crystal, case, theory, remark, non-dissociative adsorption energy (negative if bound) [eV]
clean (100) surface of TiN, "tricarbonyl(trimethylenemethane)ruthenium adsorbed on a full inhibitor layer of 2,2,6,6-tetramethyl-3,5-heptanedione (enol) (bound by Hthd → C11H19O2* + ½ H2; 1.7 per nm²), less one molecule per cell,, A = 1.78 nm² per cell", rev-vdW-DF2//r2SCAN+rVV10, not checked against measurements; its electronic state is in doubt, -0.98